Crystal & System & Theory & ⁶⁹Ga nuclear quadrupole coupling eQV_zz/h [MHz] & ∫(ρ↑ − ρ↓) dV over the atom's Voronoi cell [electrons] \\
\hline
GaN & complex formed by a Be dopant on a Ga site and an In dopant on a Ga site (Be$_\text{Ga}$–In$_\text{Ga}$), charge 0, spin 1/2, about C1 symmetry, nucleus: Ga with 4 N at 1.93 to 1.95 Å, 1.94 Å from the atom with the most spin & PBEsol on HSE06 geometries & 12.5 & -0.001 \\